{"formula": "sapphire (aluminium oxide)", "case": "Zn_Al-C_Al, charge +1, spin 1/2, about C1 symmetry, nucleus: O with 4 Al at 1.84 to 1.98 Å, 2.63 Å from the atom with the most spin", "xc": "HSE06", "isotropic ¹⁷O hyperfine coupling a [MHz]": -1.86, "axial ¹⁷O hyperfine coupling b (A∥ = a + 2b) [MHz]": -3.84, "quadrupole coupling eQVzz/h of ¹⁷O [MHz]": 2.25, "field-gradient asymmetry η": 0.40, "net spin on the atom (in its Voronoi cell) [electrons]": 0.019, "net p spin on the atom (in its PAW sphere) [electrons]": 0.017}
{"formula": "baddeleyite-type hafnium dioxide", "case": "Os_Hf, charge +1, spin 3/2, about C1 symmetry, nucleus: O with 1 Os at 2.05 Å and 3 Hf at 2.18 to 2.33 Å, 2.05 Å from the atom with the most spin", "xc": "PBEsol on HSE06 geometries", "isotropic ¹⁷O hyperfine coupling a [MHz]": -2.85, "axial ¹⁷O hyperfine coupling b (A∥ = a + 2b) [MHz]": 2.71, "quadrupole coupling eQVzz/h of ¹⁷O [MHz]": -3.08, "net spin on the atom (in its Voronoi cell) [electrons]": 0.103}
{"formula": "hafnium zirconate", "sg": "Pc", "case": "Y_Zr, polar orthorhombic phase, Hf and Zr in alternate (001) planes, charge 0, spin 1/2, about C1 symmetry, nucleus: O with 2 Hf at 2.08 to 2.12 Å and 1 Zr at 2.21 Å, 2.71 Å from the atom with the most spin", "xc": "PBEsol on HSE06 geometries", "remark": "a lower, rearranged state exists", "isotropic ¹⁷O hyperfine coupling a [MHz]": -5.69, "axial ¹⁷O hyperfine coupling b (A∥ = a + 2b) [MHz]": -13.1, "quadrupole coupling eQVzz/h of ¹⁷O [MHz]": 0.82, "net spin on the atom (in its Voronoi cell) [electrons]": 0.084}
{"formula": "monoclinic ZrO2", "sg": "P21/c", "case": "N on O's site next to Nb on Zr's site, charge -1, spin 1/2, on the O site with 4 Zr at a mean 2.21 Å, about C1 symmetry, nucleus: O with 2 Zr at 2.03 to 2.07 Å and 1 Nb at 2.12 Å, 2.12 Å from the atom with the most spin", "xc": "PBEsol on HSE06 geometries", "isotropic ¹⁷O hyperfine coupling a [MHz]": 2.33, "axial ¹⁷O hyperfine coupling b (A∥ = a + 2b) [MHz]": -1.61, "quadrupole coupling eQVzz/h of ¹⁷O [MHz]": 0.90, "net spin on the atom (in its Voronoi cell) [electrons]": 0.018}
{"formula": "rutile germanium oxide", "sg": "P4₂/mnm", "case": "Al_Ge-Al_Ge, charge 0, spin 1, about Cs symmetry, nucleus: O with 1 Ge at 1.97 Å and 2 Al at 1.98 to 2.02 Å, with the most spin", "xc": "DD-PBE0 on HSE06 geometries", "isotropic ¹⁷O hyperfine coupling a [MHz]": -27.0, "axial ¹⁷O hyperfine coupling b (A∥ = a + 2b) [MHz]": -64.1, "quadrupole coupling eQVzz/h of ¹⁷O [MHz]": -12.7, "net spin on the atom (in its Voronoi cell) [electrons]": 0.843}
{"formula": "cubic yttrium(III) oxide", "case": "Fe_Y, charge -2, spin 3/2, on the Y site with 6 O at a mean 2.28 Å, about C1 symmetry, nucleus: O with 4 Y at 2.22 to 2.29 Å, 3.72 Å from the atom with the most spin", "xc": "PBEsol on HSE06 geometries", "isotropic ¹⁷O hyperfine coupling a [MHz]": 1.95, "axial ¹⁷O hyperfine coupling b (A∥ = a + 2b) [MHz]": 0.32, "net spin on the atom (in its Voronoi cell) [electrons]": -0.029}
{"formula": "hafnon (hafnium orthosilicate)", "case": "V_O-La_Hf, charge -2, spin 1/2, about Cs symmetry, nucleus: O with 1 Si at 1.70 Å and 2 Hf at 2.09 to 2.28 Å, 2.28 Å from the atom with the most spin", "xc": "PBEsol on HSE06 geometries", "isotropic ¹⁷O hyperfine coupling a [MHz]": 8.59, "axial ¹⁷O hyperfine coupling b (A∥ = a + 2b) [MHz]": 0.59, "quadrupole coupling eQVzz/h of ¹⁷O [MHz]": -2.08, "net spin on the atom (in its Voronoi cell) [electrons]": 0.008}
{"formula": "monoclinic gallia", "case": "Oᵢ-In_Ga, charge -1, spin 1/2, on the Ga site with 6 O at a mean 2.00 Å, about C1 symmetry, nucleus: O with 2 Ga at 2.02 to 2.10 Å, 2 O at 2.15 to 2.16 Å and 1 In at 2.29 Å, part of the defect and with the most spin", "xc": "HSE06", "remark": "this charge is never the stable one", "isotropic ¹⁷O hyperfine coupling a [MHz]": -38.2, "axial ¹⁷O hyperfine coupling b (A∥ = a + 2b) [MHz]": -112, "quadrupole coupling eQVzz/h of ¹⁷O [MHz]": -9.90, "field-gradient asymmetry η": 0.54, "net spin on the atom (in its Voronoi cell) [electrons]": 0.670, "net s spin on the atom (in its PAW sphere) [electrons]": 0.010}
{"formula": "periclase (magnesia)", "case": "V_Mg-N_O, charge -1, spin 1, about C2v symmetry, nucleus: O with 5 Mg at 1.99 to 2.06 Å, 3.05 Å from the atom with the most spin, mean of 4 alike", "xc": "r2SCAN on HSE06 geometries", "remark": "in a test radical the isotropic part was over 25% off the all-electron value", "isotropic ¹⁷O hyperfine coupling a [MHz]": -3.30, "axial ¹⁷O hyperfine coupling b (A∥ = a + 2b) [MHz]": -3.06}
{"formula": "rutile SnO2", "sg": "P42/mnm", "case": "vanadium (V, which isn't a vacancy) on Sn's site, charge 0, spin 1/2, about D2h symmetry, nucleus: O with 1 V at 1.97 Å and 2 Sn at 2.08 Å, 1.97 Å from the atom with the most spin, mean of 4 alike", "xc": "DD-PBE0 on HSE06 geometries", "isotropic ¹⁷O hyperfine coupling a [MHz]": 5.25, "axial ¹⁷O hyperfine coupling b (A∥ = a + 2b) [MHz]": -2.27, "quadrupole coupling eQVzz/h of ¹⁷O [MHz]": 4.84, "net spin on the atom (in its Voronoi cell) [electrons]": -0.001}